Computed values

Formula; Space group; System; Theory; Remark; Result; measured
Ba15PbZr12Ti4O48; R3m; (01-12) surface; DFT (r2SCAN); -; surface energy 1.1 J m⁻²; -
LiSrN; Pnma; -; DFT (r2SCAN); -; "crystallographic density Dx 3.64 g/cm^3; formation energy with respect to competing phases -12 meV atom⁻¹; cohesive energy of the solid 3.33 eV per atom"; -
CdO; Pm-3m; -; DFT (r2SCAN); -; computed band gap Eg 0.0 eV; CdO (Fm-3m): optical gap = 2.2 eV
Zr5Se2S4; C2/m; -; DFT (r2SCAN); -; "crystallographic density Dx 5.71 g/cm^3; formation energy with respect to competing phases 114 meV atom⁻¹; cohesive energy of the solid 5.79 eV per atom; Fermi-level density of states 0.46 per eV per atom"; -
Re2FeSi; Imm2; -; DFT (r2SCAN); -; average volume per atom 13 Å³ per atom; -
RbYBr4; C2/c; -; G0W0 from r²SCAN, before the exciton; -; computed G0W0 band gap without excitonic effects 7.01 eV; -
Tc2Fe3Al4(0001) surface; P-3m1; -; DFT (r2SCAN); -; electron work function 4.4 eV; -
Mn2CoAl2B2; Cmmm; -; DFT (r2SCAN); -; lowest E_f (antisite pair) 1.03 eV; -
Mg(IO3)2; P21; -; hybrid DFT (HSE06); -; magnetic moment per atom 0.0 Bohr magnetons per atom; -
V3Cr4; R3m; treated as non-magnetic; DFT (r2SCAN); -; "crystallographic density Dx 7.12 g/cm^3; cohesive energy of the solid 3.91 eV per atom; Fermi-level density of states 0.608 per eV per atom"; -
Zr5Bi; P-62m; -; DFT (r2SCAN); -; "crystallographic density Dx 7.86 g/cm^3; formation energy with respect to competing phases 115 meV atom⁻¹; cohesive energy of the solid 5.22 eV per atom; Fermi-level density of states 1.10 per eV per atom"; -
Hf2TcRh; Fm-3m; -; DFT (r2SCAN); -; "shear modulus G 97 GPa; E-modulus 249 GPa"; -
HfTe2(100) surface; Fd-3m; -; PET-MAD; -; MLIP molecular adsorption energy of H2 (MLIP-relaxed structures) -0.16 eV; -
SmAg3Se3; R-3; -; hybrid DFT (HSE06); 4f levels left out; "computed minimum direct band gap 1.59 eV; computed band gap including spin-orbit coupling 1.47 eV"; -
CsWF7; Pa-3; -; DFT (r2SCAN); -; B0 16 GPa; -
ZrCu4Si2; P42/mnm; -; DFT (r2SCAN); -; average volume per atom 13 Å³ per atom; -
zinc-blende AlP; F-43m; Si on P's site; r²SCAN, against HSE06's band edges; -; "deepest defect energy level (above the VBM or below the CBM, whichever is closer) 0.94 eV; acceptor level above the VBM 0.94 eV; classical capture barrier 0.69 eV; acceptor-related photoluminescence band maximum ħω_max 0.99 eV"; -
Lu15AlO16Se8; Cm; -; r²SCANh; -; "computed band gap including spin-orbit coupling 2.68 eV; crystallographic density Dx 9.17 g/cm^3; formation energy with respect to competing phases 40 meV atom⁻¹"; -
Ti2NbSn; Fm-3m; -; DFT-PBEsol; -; formation energy from the elements -0.3 eV per atom; -
Ba2YAg5S6(001) surface; C2/m; -; DFT (r2SCAN); may be polar; surface energy 0.6 J m⁻²; -
Sr2SnO4; P42/ncm; -; derived from a search for surface states (r²SCAN); -; fraction of the bulk semilocal band gap retained at the surface 92 %; -
PbLa3I3; I4132; -; DFT (r2SCAN); -; B0 27 GPa; -
Cs4ZrTe4; C2/c; -; DFT (r2SCAN); -; magnetic moment per atom 0.0 Bohr magnetons per atom; -
Eu2Ru2O7; Fd-3m; -; DFT (r2SCAN); -; B0 181 GPa; -